Simulation summary

Within r2SCAN, alpha-ThSi2-type LaSi2 (I41/amd, No. 141) (remark: without LO-TO splitting) is found to have a highest zone-center phonon frequency of 418 cm-1.

MgHgZn2Se4 (P-4m2, No. 115) (ε_biax = -4.5% in the (001) plane) was studied in PET-OMat-S (machine-learned potential) (remark: without LO-TO splitting), where its highest zone-center phonon frequency equals 329 cm-1.